Compound  Case  Functional  Remark  Fermi level, counted upwards from the conduction band minimum, at which the ion takes two electrons and parts into a neutral O vacancy and a distant ion (charge +1) [eV]
F-doped amorphous In-Zn-O (one F_O, In:Zn = 2:1)  at an O site with original In–O bond lengths of 2.10, 2.18, 2.26 and 2.26 Å  HISS  a learned potential made the glass; not checked against measurements; one site in one model  0.49
F-doped amorphous In-Ga-O (one F_O, In:Ga = 2:1)  threefold O site in the pristine host, with Ga at 1.84 Å and In at 2.11 and 2.20 Å  HSE06 hybrid DFT  a learned potential made the glass; not checked against measurements; one site in one model  0.99
F_O in amorphous In-Ga-Zn-O (In:Ga:Zn = 5:1:6)  on a fourfold-coordinated O site with Zn (1.94, 1.97, 2.03 Å) and In (2.10 Å) neighbors in the pristine host  DD-PBE0  a learned potential made the glass; not checked against measurements; one site in one model  0.74
F on O's site in amorphous In-Ga-Zn oxide (In:Ga:Zn = 4:2:3)  at an O site originally bonded to Zn at 2.08 Å, In at 2.11 Å, In at 2.18 Å, In at 2.21 Å  r2SCAN meta-GGA  a learned potential made the glass; not checked against measurements; one site in one model  0.79
fluorine-on-oxygen substitutional defect in InGaZnO₄ (amorphous, low density, 5.53 g/cm³)  where the removed O had bonds to Zn (1.82 Å), Ga (1.90 Å) and In (2.21 and 2.49 Å)  HSE06 (relaxed in HSE06)  a learned potential made the glass; not checked against measurements; one site in one model  0.25
Cl_O in amorphous In-Ga-Zn-O (In:Ga:Zn = 1:1:2)  O site, original bond lengths 1.90 Å (Ga), 2.08 Å (Zn), 2.09 Å (In), 2.25 Å (Zn)  HSE06 hybrid DFT  a learned potential made the glass; not checked against measurements; one site in one model; a lower form exists; includes a lasting rearrangement of the glass  -0.02
Cl-doped amorphous In-Ga-O (one Cl_O, In:Ga = 3:1)  O site originally coordinated by two Ga at 1.84 and 1.98 Å and two In at 2.24 and 2.43 Å  DD-PBE0  a learned potential made the glass; not checked against measurements; one site in one model; includes a lasting rearrangement of the glass  0.70
Cl_O in amorphous In-Ga-Zn-O (In:Ga:Zn = 1:1:4)  threefold O site in the pristine host, with Ga at 1.82 Å and Zn at 1.90 and 1.94 Å  HSE06 (relaxed in HSE06)  a learned potential made the glass; not checked against measurements; one site in one model  0.52
Cl-doped amorphous Ga-Zn-O (one Cl_O, Ga:Zn = 1:5)  at an O site with original Zn–O bond lengths of 1.82, 2.05, 2.12 and 2.18 Å  DD-PBE0  a learned potential made the glass; not checked against measurements; one site in one model; includes a lasting rearrangement of the glass  0.01
F on O's site in amorphous In-Zn oxide (In:Zn = 1:3)  at an O site originally bonded to Zn at 1.93 Å, Zn at 2.02 Å, Zn at 2.03 Å, In at 2.11 Å  DD-PBE0  a learned potential made the glass; not checked against measurements; one site in one model  0.43
Cl-doped amorphous In-Ga-O (one Cl_O, In:Ga = 1:1)  threefold O site in the pristine host, with Ga at 1.83 Å and In at 2.09 and 2.10 Å  r2SCAN meta-GGA  a learned potential made the glass; not checked against measurements; one site in one model; includes a lasting rearrangement of the glass  1.00
Cl on O's site in amorphous In-Ga-Zn oxide (In:Ga:Zn = 3:2:1)  at an O site originally bonded to Zn at 2.01 Å, In at 2.04 Å, In at 2.10 Å  HSE06 hybrid DFT  a learned potential made the glass; not checked against measurements; one site in one model  0.50
F_O in amorphous In-Ga-Zn-O (In:Ga:Zn = 1:4:1)  where the host O had bonds of 1.91 Å to Ga, 1.92 Å to Zn and 2.44 Å to In  HSE06 hybrid DFT  a learned potential made the glass; not checked against measurements; one site in one model  0.40
F-doped amorphous Ga-Zn-O (one F_O, Ga:Zn = 1:1)  threefold O site in the pristine host, with Ga at 1.80 Å and Zn at 1.85 and 1.96 Å  HISS  a learned potential made the glass; not checked against measurements; one site in one model; includes a lasting rearrangement of the glass  -0.61
chlorine substituting for oxygen in amorphous In₂O₃  at an O site with original In–O bond lengths of 2.12, 2.15, 2.17 and 2.47 Å  HSE06 (relaxed in HSE06)  a learned potential made the glass; not checked against measurements; one site in one model  0.45
F_O in amorphous In-Ga-Zn-O (In:Ga:Zn = 1:3:2)  at the oxygen site bound to gallium at 1.84 and 1.85 Å and to zinc at 1.99 Å before defect formation  DD-PBE0  a learned potential made the glass; not checked against measurements; one site in one model; it settled at another place or with other bonds  -0.21
F on O's site in amorphous In-Ga-Zn oxide (In:Ga:Zn = 1:3:6)  at an O site originally bonded to Ga at 1.82 Å, Zn at 1.87 Å, Zn at 1.94 Å  HISS  a learned potential made the glass; not checked against measurements; one site in one model  -0.46
F_O in amorphous In-Ga-Zn-O (In:Ga:Zn = 1:2:1)  on a fourfold-coordinated O site with Zn (1.93, 1.94, 2.01 Å) and Ga (2.02 Å) neighbors in the pristine host  HSE06 hybrid DFT  a learned potential made the glass; not checked against measurements; one site in one model  0.72
Cl on O's site in amorphous Ga-Zn oxide (Ga:Zn = 1:2)  mean over sites  HISS  a learned potential made the glass; not checked against measurements  -0.27